Simulation summary

## SiHOC(CH$_{3}$)(CHC(CH$_{3}$)(O))* → SiOC(CH$_{3}$)(CHC(CH$_{3}$)(O))* + H* on the Si-terminated (011) surface of MnP-type RhSi (b < a < c)
rev-vdW-DF2 results
silicon-hydrogen distance in the activated complex (bond being broken): 2.04 Å
absolute value of the transition-state imaginary frequency, frozen slab: 486 cm⁻¹
net Bader charge of the adsorbate at the transition state: -0.94 e
ZPVE correction to the forward barrier height: -0.11 eV

## the gas-phase dissociative ionization e⁻ + FeI2(CO)2 → FeI2(CO)⁺ (rearranged) + CO + 2 e⁻
ωB97M-V//ωB97X-D3(BJ) results
remark: not checked against measurements; a ground state's spin is unsure; spin-contaminated
thermochemical threshold E$_{th}$(0 K): 9.50 eV

## the gas-phase dissociative ionization e⁻ + GeEt2 → GeEt + C2H5⁺ + 2 e⁻
B2GP-PLYP-D3(BJ)//ωB97X-D3(BJ) results
remark: not checked against measurements
thermochemical threshold E$_{th}$(0 K): 10.61 eV

## formation of cyclo[C(CC)CCHCHCH]* and H* from cyclo[C(CCH)CCHCHCH]* on the NiAl(110) facet with Al/Ni termination
r2SCAN+rVV10//rev-vdW-DF2 results
remark: not checked against measurements
energy of reaction with all species adsorbed separately: 0.17 eV

## isolated Al adatom at an Si-alloyed B-type step edge on Al(111) (Si in alternate edge sites)
transition-state theory on PBEsol with r2SCAN+rVV10's prefactor results
remark: the same calculation in r2SCAN+rVV10 missed its lab check on barriers; the added element's arrangement is assumed; only a scale, as the barrier is under 3 kT
per-path rate constant for interlayer hopping down the step at 25 °C: 1.2e+12 s⁻¹
per-path rate constant for interlayer hopping down the step at 100 °C: 1.4e+12 s⁻¹
per-path rate constant for interlayer hopping down the step at 250 °C: 1.7e+12 s⁻¹
per-path rate constant for interlayer hopping down the step at 400 °C: 1.9e+12 s⁻¹

## reaction H$_{2}$NO(g) + e⁻ → NH$_{2}$⁺(g) + O⁻(g) + e⁻
ωB97M-V//ωB97X-D3(BJ) results
remark: not checked against measurements
thermochemical threshold E$_{th}$(0 K): 13.55 eV

## BHBr(a) → BBr(a) + H(a) on the Mo(321) facet
RPBE//rev-vdW-DF2 results
remark: the barrier may be too low, as DFT didn't follow the whole path
barrier height from the adsorbed reactant to the transition state: 0.27 eV

## a-InZnO (In:Zn = 1:5), O atom (bonded to 1 In and 3 Zn; 3.07 Å from the defect) at interstitial H (charge -1; as H on metal; nearest metals Zn at 1.6 Å, Zn at 1.7 Å, Zn at 2.7 Å, Zn at 2.7 Å and Zn at 2.8 Å)
HSE06 on r2SCAN geometries results
remark: such values missed their lab check; a learned potential made the glass; usually not the lowest form at this charge
oxygen-17 quadrupolar coupling C_Q: 1.99 MHz

## bare α-Al2O3(0001), etch step CH3F(g) → CH3 (on 1 O) + F (on 1 Al) (CH3F breaking its C-F bond), 1.37 nm² cell
transition-state theory on r2SCAN+rVV10 results
remark: not checked against measurements
log10 of the rate per empty site in s⁻¹ for gas-phase reactant at 1 Torr crossing the barrier at 250 °C: 0.6
log10 of the rate per empty site in s⁻¹ for gas-phase reactant at 1 Torr crossing the barrier at 600 °C: 1.4
log10 of the surface reaction rate constant in s⁻¹ at 25 °C, from the adsorbed state: -6.2
log10 of the surface reaction rate constant in s⁻¹ at 250 °C, from the adsorbed state: 1.9
log10 of the surface reaction rate constant in s⁻¹ at 600 °C, from the adsorbed state: 6.3

## amorphous multicomponent oxide with In, Ga and Zn cations in a mole ratio of 1:4:1, hydroxyl's O at interstitial H (charge -1; with two electrons trapped on metals)
HSE06 ΔSCF on r2SCAN geometries results
remark: a learned potential made the glass; without the cell's charged background, about 0.2 eV higher per unit of positive charge; some sites may ionize in a larger cell; some sites include a lasting rearrangement of the glass; most sites are probably less stable than at charge +1
mean O 1s core-level binding-energy shift over 8 sites (relative to the O mean in the defect-free film): 0.95 eV
O 1s BE shift vs. the defect-free film's O mean (lowest of 8 sites): -0.10 eV
O 1s BE shift vs. the defect-free film's O mean (highest of 8 sites): 1.41 eV

## hydrogen-passivated germanium (001) 2×1 surface at +1.5% strain parallel to the surface, reaction H* + H* → H2(g) (recombinative desorption) at the two atoms of one dimer (Ge-H and Ge-H), lateral cell area of 2.64 nm²
RPBE//r2SCAN+rVV10 results
remark: not checked against measurements
overall reaction energy, products separated: 0.87 eV
ΔE$_{r}$ to the adsorbed product state, prior to desorption: 0.88 eV
energy cost of desorbing the gaseous product from the surface: -0.02 eV

## Be-for-Al substitution at the (11-20) 180° domain wall of wurtzite-structure AlN, armchair 180° wall, charge state -1, A = 107 Å² per defect, wall moved as a whole and held flat
PBEsol on r2SCAN+rVV10 geometries results
remark: not checked against measurements; uncorrected for its images' field, which can attract the wall
ΔE‡ of the domain-wall step through the defect, easier direction: 1.790 eV
activation energy for the domain wall to step through the defect (harder direction): 1.790 eV
highest overall energy barrier for domain-wall motion past the defect in the easier direction: 1.990 eV
maximum cumulative energy rise as the domain wall passes the defect, harder direction: 2.002 eV

## N(CH$_{3}$)$_{3}$/γ-TiAl(110) (Al-terminated), lateral cell area: 1.37 nm²
rev-vdW-DF2 results
remark: not checked against measurements
E$_{ads}$ per adsorbate at 0.7 nm⁻² (average, negative = bound): -1.06 eV
E$_{ads}$ per adsorbate at 1.5 nm⁻² (average, negative = bound): -1.01 eV
E$_{ads}$ per adsorbate at 2.2 nm⁻² (average, negative = bound): -0.91 eV
E$_{ads}$ per adsorbate at 2.9 nm⁻² (average, negative = bound): -0.79 eV

## W (wolfram), interstitial oxygen diffusion, path: the lowest for long-range travel
r2SCAN results
migration energy barrier: 0.16 eV

## Ti$_{5}$Si$_{3}$ (pentatitanium trisilicide) (space group P6$_{3}$/mcm, #193), interstitial titanium (Ti$_{\mathrm{i}}$), most stable open-site configuration found, dumbbells excluded
PBEsol + dilute-defect thermodynamics results
remark: not checked against measurements
effective defect formation energy E$_{f}$,eff from the local Arrhenius slope of concentration at 300 °C, stoichiometric compound: 2.62 eV
apparent activation energy of defect formation at 300 °C for a 0.2 at.% Si excess: 3.49 eV
apparent activation energy of defect formation at 300 °C for a 0.2 at.% Ti excess: 2.08 eV

## gas-phase reaction SiCl(CH3)3 + C6H5OH → Si(CH3)3(OC6H5) + HCl, second reactant: a molecular model of a phenolic hydroxyl; surface modeled: an oxidised carbon mask, or a resist
ωB97M-V//ωB97X-D3(BJ) results
remark: not checked against measurements
enthalpy of reaction at 298 K: 5.2 kJ mol⁻¹
Gibbs free energy of reaction at 100 °C and 1 bar: 15.9 kJ mol⁻¹
Gibbs free energy of reaction at 200 °C and 1 bar: 19.7 kJ mol⁻¹
Gibbs free energy of reaction at 300 °C and 1 bar: 23.5 kJ mol⁻¹
Gibbs free energy of reaction at 400 °C and 1 bar: 27.4 kJ mol⁻¹

## HfPdGe (space group P2$_{1}$/m, #11), structure optimized with r2SCAN, axes chosen so that c > a > b
HSE06 + Boltzmann transport with a constant mean free path results
remark: the same calculation in r2SCAN missed its lab check; so anisotropic that a polycrystal's value can lie far from the mean
Hall carrier concentration n$_{H}$ at 295 K (from the magnitude of the mean R$_{H}$): 0.563 ×10²² cm⁻³
295 K Hall mobility per nm of MFP: 2.03 cm²/(V s)

## the gas-phase ion-pair formation e⁻ + AsOI → AsO⁺ + I⁻ + e⁻
PBE0-D3(BJ)//ωB97X-D3(BJ) results
remark: not checked against measurements
thermochemical threshold E$_{th}$(0 K): 7.81 eV

## surface reaction SiH$_{2}$F(a) → SiHF(a) + H(a) on the Si termination of hexagonal MoSi$_{2}$(10-11)
RPBE//rev-vdW-DF2 results
remark: the surface itself rearranges; a pose with a barely broken bond is lower; the top lies below the separated reactants or products
barrier height from the adsorbed reactant to the transition state: -0.06 eV

## amorphous multicomponent oxide with In, Ga and Zn cations in a mole ratio of 1:3:6, O atom (bonded to 1 In and 3 Zn; 2.99 Å from the defect) at an O vacancy holding one H (charge -1; as H on metal; the missing O was bonded to 1 Ga and 3 Zn; nearest metals Zn at 1.4 Å, Zn at 1.4 Å, Zn at 1.6 Å, Zn at 3.4 Å and Zn at 3.4 Å)
HSE06 on r2SCAN geometries results
remark: such values missed their lab check; a learned potential made the glass; metals trap two of the electrons, and in HSE06 such forms are almost never as stable as charge +1; the sign means little, as η is near 1
oxygen-17 quadrupolar coupling C_Q: -2.14 MHz

## the reactant complex of the gas-phase reaction HfCl4 + B(OH)(OSiH3)2 → Hf(OB(OSiH3)2)Cl3 + HCl, singlet; second reactant: a molecular model of boron's hydroxyl; surface modeled: silica
PBE0-D3(BJ)//ωB97X-D3(BJ) results
remark: not checked against measurements
enthalpy change from the free reactants at 298 K: -57.5 kJ mol⁻¹

## low-cristobalite SiO$_{2}$(101) (single-silanol coverage: 4.9 nm⁻²), band of the O-H stretch of hydrogen-bonded OH bonded to Si (the higher in wavenumber of 2 such; one mode per cell) at the reacting site after the step O-H* + Mo(NtBu)2(NMe2)2 → O-Mo(NtBu)2(NMe2)* + HNMe2, A$_{cell}$ = 1.6 nm²
rev-vdW-DF2 results
remark: not checked against measurements; the product may have lower forms
infrared band strength per cell for out-of-plane polarisation: 16 km/mol

## F-doped ZnO (P63mc, 2.08% of O sites substituted, 8.8×10²⁰ cm⁻³), without spin-orbit coupling, periodic arrangement of neutral dopant atoms, undoped bulk r2SCAN cell dimensions
HSE06 on r2SCAN geometries results
remark: this method missed its lab check
m*$_{opt}$ ∥ c (undoped host, rigid bands, same n): 0.408 m_e
m$_{opt}$,⊥c (undoped host, RBA, matched electron concentration): 0.425 m_e

## gas-phase reaction e + InH$_{2}$(NH$_{2}$) → InH(NH$_{2}$) + H⁺ + 2e
B2GP-PLYP-D3(BJ)//ωB97X-D3(BJ) results
remark: not checked against measurements
thermochemical threshold E$_{th}$(0 K): 16.55 eV